{"compound": "Be7 Hg1 S6 Se2", "space_group": "P3m1, no. 156", "method": "r²SCAN-L", "calculated band gap [eV]": 1.13}